Simulation summary

[HISS] F on O's site in amorphous InGaZnO4 of low density (5.53 g/cm³), at an O site originally bonded to Ga at 1.81 Å, Zn at 1.92 Å, In at 2.13 Å (remark: a learned potential made the glass; not checked against measurements; one site in one model): Fermi level, counted upwards from the conduction band minimum, at which the ion takes two electrons and parts into a neutral O vacancy and a distant ion (charge +1) = -0.05 eV